Compound, Case, Method, Remark, Result
"MoO₂Cl₂ adsorbate on a hydroxylated monoclinic HfO₂(1̄11) surface with terminal and bridging OH coverages of 2.3 and 2.3 per nm², respectively", associative (non-dissociative) adsorption at 0.76 nm⁻², r2SCAN+rVV10, -, surface preparation energy (distortion to the adsorption geometry) 1.41 eV; deformation energy of the adsorbate 1.99 eV; adsorbate-surface interaction energy E_int at the adsorbed geometry -5.81 eV; nonlocal dispersion contribution to the adsorption energy -0.52 eV; ΔE_ZPE on adsorption 0.04 eV; harmonic wavenumber of the highest-frequency adsorbate mode 1019 cm⁻¹
N2H4 adsorbed on bare rutile TiO2(110), "coverage 0.87 per nm², intact", r2SCAN+rVV10, -, surface preparation energy (distortion to the adsorption geometry) 0.51 eV; deformation energy of the adsorbate 0.19 eV; adsorbate-surface interaction energy E_int at the adsorbed geometry -2.68 eV; nonlocal dispersion contribution to the adsorption energy -0.29 eV; ΔE_ZPE on adsorption 0.12 eV; harmonic wavenumber of the highest-frequency adsorbate mode 3497 cm⁻¹
"Si₀.₅Ge₀.₅(100) with OH on each dimer's Si and H on its Ge, on alternate sides of the row, with adsorbed N₂O", associative (non-dissociative) adsorption at 0.82 nm⁻², r2SCAN+rVV10, "one random arrangement of the alloy; at best metastable, as a reacted form is lower in r2SCAN+rVV10", surface preparation energy (distortion to the adsorption geometry) 0.03 eV; deformation energy of the adsorbate 0.00 eV; adsorbate-surface interaction energy E_int at the adsorbed geometry -0.32 eV; nonlocal dispersion contribution to the adsorption energy -0.13 eV; ΔE_ZPE on adsorption 0.02 eV; harmonic wavenumber of the highest-frequency adsorbate mode 2353 cm⁻¹
HBr adsorbed on the hydroxylated monoclinic ZrO₂ (1̄11) surface (4.5 bridging OH/nm²), associative (non-dissociative) adsorption at 0.75 nm⁻², r2SCAN+rVV10, "at best metastable, as a reacted form is lower in r2SCAN+rVV10", surface preparation energy (distortion to the adsorption geometry) 0.03 eV; deformation energy of the adsorbate 0.00 eV; adsorbate-surface interaction energy E_int at the adsorbed geometry -0.47 eV; nonlocal dispersion contribution to the adsorption energy -0.18 eV; ΔE_ZPE on adsorption 0.04 eV; harmonic wavenumber of the highest-frequency adsorbate mode 2599 cm⁻¹
octafluorocyclobutane adsorbed on α-cristobalite SiO2(101) with 4.9 single silanols per nm², associative (non-dissociative) adsorption at 0.61 nm⁻², r2SCAN+rVV10, -, surface preparation energy (distortion to the adsorption geometry) 0.01 eV; deformation energy of the adsorbate 0.01 eV; adsorbate-surface interaction energy E_int at the adsorbed geometry -0.47 eV; nonlocal dispersion contribution to the adsorption energy -0.29 eV
"GeH₄ adsorbed on Si(100)-(2×1) with one OH and one H per dimer, all OH on the same side of the row", associative (non-dissociative) adsorption at 0.85 nm⁻², r2SCAN+rVV10, -, surface preparation energy (distortion to the adsorption geometry) 0.02 eV; deformation energy of the adsorbate 0.00 eV; adsorbate-surface interaction energy E_int at the adsorbed geometry -0.27 eV; nonlocal dispersion contribution to the adsorption energy -0.16 eV; ΔE_ZPE on adsorption 0.04 eV; harmonic wavenumber of the highest-frequency adsorbate mode 2183 cm⁻¹
OH over W(110) half covered by a (2×1) O adlayer in threefold hollows, associative (non-dissociative) adsorption at 0.88 nm⁻², r2SCAN+rVV10, -, surface preparation energy (distortion to the adsorption geometry) 0.14 eV; deformation energy of the adsorbate 0.01 eV; adsorbate-surface interaction energy E_int at the adsorbed geometry -4.42 eV; nonlocal dispersion contribution to the adsorption energy -0.17 eV; ΔE_ZPE on adsorption 0.14 eV; harmonic wavenumber of the highest-frequency adsorbate mode 3686 cm⁻¹
"ZrCp(NMe2)3 adsorbed on Ru(0001), with a quarter layer of O in hcp hollows (2×2)", associative (non-dissociative) adsorption at 0.99 nm⁻², r2SCAN+rVV10, -, surface preparation energy (distortion to the adsorption geometry) 0.48 eV; deformation energy of the adsorbate 1.77 eV; adsorbate-surface interaction energy E_int at the adsorbed geometry -4.61 eV; nonlocal dispersion contribution to the adsorption energy -1.39 eV
"MeSH adsorbed on hydroxylated α-Al2O3(0001), with 15.3 bridging OH per nm²", "coverage 0.73 per nm², intact", r2SCAN+rVV10, -, surface preparation energy (distortion to the adsorption geometry) 0.03 eV; deformation energy of the adsorbate 0.01 eV; adsorbate-surface interaction energy E_int at the adsorbed geometry -0.53 eV; nonlocal dispersion contribution to the adsorption energy -0.19 eV; ΔE_ZPE on adsorption 0.04 eV; harmonic wavenumber of the highest-frequency adsorbate mode 3138 cm⁻¹
HexSH adsorbed on amorphous Si3N4 with 4.3 NH2 and 4.3 NH per nm², associative (non-dissociative) adsorption at 0.86 nm⁻², r2SCAN+rVV10, "one small patch, and a learned potential made the glass; the surface is metastable, as it has a lower form", surface preparation energy (distortion to the adsorption geometry) 0.03 eV; deformation energy of the adsorbate 0.10 eV; adsorbate-surface interaction energy E_int at the adsorbed geometry -0.96 eV; nonlocal dispersion contribution to the adsorption energy -0.49 eV
"Al(NMe2)3 adsorbed on TiN(111), with a full layer of NH in the places of the next N", associative (non-dissociative) adsorption at 1.08 nm⁻², r2SCAN+rVV10, an idealized termination, surface preparation energy (distortion to the adsorption geometry) 1.20 eV; deformation energy of the adsorbate 1.66 eV; adsorbate-surface interaction energy E_int at the adsorbed geometry -3.97 eV; nonlocal dispersion contribution to the adsorption energy -0.84 eV
HI adsorption complex on clean Cu(111), associative (non-dissociative) adsorption at 1.14 nm⁻², r2SCAN+rVV10, "at best metastable, as a reacted form is lower in r2SCAN+rVV10", surface preparation energy (distortion to the adsorption geometry) 0.02 eV; deformation energy of the adsorbate 0.00 eV; adsorbate-surface interaction energy E_int at the adsorbed geometry -0.46 eV; nonlocal dispersion contribution to the adsorption energy -0.23 eV; ΔE_ZPE on adsorption 0.01 eV; harmonic wavenumber of the highest-frequency adsorbate mode 2174 cm⁻¹
O* on clean In₀.₅Ga₀.₅As(110), coverage of 0.69 nm⁻², r2SCAN+rVV10, the alloy is an ordered stand-in; a bond of the surface opens, surface preparation energy (distortion to the adsorption geometry) 0.99 eV; adsorbate-surface interaction energy E_int at the adsorbed geometry -5.52 eV; nonlocal dispersion contribution to the adsorption energy -0.07 eV; ΔE_ZPE on adsorption 0.08 eV; harmonic wavenumber of the highest-frequency adsorbate mode 730 cm⁻¹
SiMe3(OH) adsorbed on bare Mo(110), associative (non-dissociative) adsorption at 0.89 nm⁻², r2SCAN+rVV10, -, surface preparation energy (distortion to the adsorption geometry) 0.08 eV; deformation energy of the adsorbate 0.09 eV; adsorbate-surface interaction energy E_int at the adsorbed geometry -1.33 eV; nonlocal dispersion contribution to the adsorption energy -0.42 eV
"GaEt3 adsorbed on hydroxylated β-Ga2O3(010), with 5.8 terminal OH and 5.8 bridging OH per nm²", "coverage 0.73 per nm², intact", r2SCAN+rVV10, -, surface preparation energy (distortion to the adsorption geometry) 0.17 eV; deformation energy of the adsorbate 0.20 eV; adsorbate-surface interaction energy E_int at the adsorbed geometry -1.70 eV; nonlocal dispersion contribution to the adsorption energy -0.61 eV
TiCl4 adsorbed on bare zinc-blende ZnS(110), "coverage 0.82 per nm², intact", r2SCAN+rVV10, -, surface preparation energy (distortion to the adsorption geometry) 0.64 eV; deformation energy of the adsorbate 1.44 eV; adsorbate-surface interaction energy E_int at the adsorbed geometry -2.91 eV; nonlocal dispersion contribution to the adsorption energy -0.46 eV; ΔE_ZPE on adsorption 0.02 eV; harmonic wavenumber of the highest-frequency adsorbate mode 473 cm⁻¹
"Ru(EtCp)2 adsorbed on diamond(100)-(2×1), with one H on each dimer atom", "coverage 0.99 per nm², intact", r2SCAN+rVV10, -, surface preparation energy (distortion to the adsorption geometry) 0.00 eV; deformation energy of the adsorbate 0.01 eV; adsorbate-surface interaction energy E_int at the adsorbed geometry -0.74 eV; nonlocal dispersion contribution to the adsorption energy -0.66 eV
"EtOH adsorbed on θ-TaN(0001), with a full layer of NH in the places of the next N", "coverage 1.12 per nm², intact", r2SCAN+rVV10, an idealized termination, surface preparation energy (distortion to the adsorption geometry) 0.05 eV; deformation energy of the adsorbate 0.02 eV; adsorbate-surface interaction energy E_int at the adsorbed geometry -0.55 eV; nonlocal dispersion contribution to the adsorption energy -0.25 eV
clean alpha-phase MoO₃(010) substrate after NH₃ adsorption, associative (non-dissociative) adsorption at 0.77 nm⁻², r2SCAN+rVV10, -, surface preparation energy (distortion to the adsorption geometry) 0.05 eV; deformation energy of the adsorbate 0.00 eV; adsorbate-surface interaction energy E_int at the adsorbed geometry -0.43 eV; nonlocal dispersion contribution to the adsorption energy -0.13 eV; ΔE_ZPE on adsorption 0.07 eV; harmonic wavenumber of the highest-frequency adsorbate mode 3582 cm⁻¹
Zr(NMe2)4 adsorbed on bare RuAl(110), associative (non-dissociative) adsorption at 1.00 nm⁻², r2SCAN+rVV10, -, surface preparation energy (distortion to the adsorption geometry) 0.46 eV; deformation energy of the adsorbate 1.24 eV; adsorbate-surface interaction energy E_int at the adsorbed geometry -5.08 eV; nonlocal dispersion contribution to the adsorption energy -1.21 eV
"GaEt3 adsorbed on bare Ge(100), with buckled dimers (p(2×2))", associative (non-dissociative) adsorption at 0.78 nm⁻², r2SCAN+rVV10, "at best metastable, as a reacted form is lower in r2SCAN+rVV10", surface preparation energy (distortion to the adsorption geometry) 0.16 eV; deformation energy of the adsorbate 0.52 eV; adsorbate-surface interaction energy E_int at the adsorbed geometry -1.92 eV; nonlocal dispersion contribution to the adsorption energy -0.50 eV
"pyrrole adsorbed on bare NiSi(010), in the setting Pnma, whose b is the shortest axis", associative (non-dissociative) adsorption at 0.89 nm⁻², r2SCAN+rVV10, "the thin slab distorts; the surface is metastable, as it has a lower form", surface preparation energy (distortion to the adsorption geometry) 0.64 eV; deformation energy of the adsorbate 3.80 eV; adsorbate-surface interaction energy E_int at the adsorbed geometry -6.29 eV; nonlocal dispersion contribution to the adsorption energy -0.50 eV
Me3Al on the unpassivated GaSb(110) surface, associative (non-dissociative) adsorption at 0.63 nm⁻², r2SCAN+rVV10, -, surface preparation energy (distortion to the adsorption geometry) 0.51 eV; deformation energy of the adsorbate 2.33 eV; adsorbate-surface interaction energy E_int at the adsorbed geometry -3.88 eV; nonlocal dispersion contribution to the adsorption energy -0.35 eV
"thiophene adsorbed on bare CoSi2(111), ending in a Si-Co-Si trilayer", associative (non-dissociative) adsorption at 0.91 nm⁻², r2SCAN+rVV10, -, surface preparation energy (distortion to the adsorption geometry) 0.30 eV; deformation energy of the adsorbate 2.20 eV; adsorbate-surface interaction energy E_int at the adsorbed geometry -3.96 eV; nonlocal dispersion contribution to the adsorption energy -0.48 eV
SiF4 adsorbed on bare amorphous InGaZnO4, "coverage 0.86 per nm², intact", r2SCAN+rVV10, "one small patch, and a learned potential made the glass", surface preparation energy (distortion to the adsorption geometry) 1.14 eV; deformation energy of the adsorbate 4.21 eV; adsorbate-surface interaction energy E_int at the adsorbed geometry -7.37 eV; nonlocal dispersion contribution to the adsorption energy -0.39 eV; ΔE_ZPE on adsorption 0.03 eV; harmonic wavenumber of the highest-frequency adsorbate mode 877 cm⁻¹
W(CO)₆ adsorption complex on clean Co(0001), associative (non-dissociative) adsorption at 1.19 nm⁻², r2SCAN+rVV10, "at best metastable, as a reacted form is lower in r2SCAN+rVV10", surface preparation energy (distortion to the adsorption geometry) 0.22 eV; deformation energy of the adsorbate 2.87 eV; adsorbate-surface interaction energy E_int at the adsorbed geometry -5.71 eV; nonlocal dispersion contribution to the adsorption energy -0.98 eV
TiCl₄ adsorbed on bare tetragonal SrTiO₃(001) with TiO₂ termination, associative (non-dissociative) adsorption at 0.83 nm⁻², r2SCAN+rVV10, "partly dissociated, with a bond stretched by over 18%; the real surface's reconstruction is left out; at best metastable, as a reacted form is lower in r2SCAN+rVV10; a bond of the surface opens", surface preparation energy (distortion to the adsorption geometry) 5.10 eV; deformation energy of the adsorbate 4.81 eV; adsorbate-surface interaction energy E_int at the adsorbed geometry -13.09 eV; nonlocal dispersion contribution to the adsorption energy -0.49 eV; ΔE_ZPE on adsorption 0.04 eV; harmonic wavenumber of the highest-frequency adsorbate mode 772 cm⁻¹